Calculated properties

## LiCo2O4 (Imma)
HSE03 results
largest local magnetic moment (spin contribution): 2.973 μB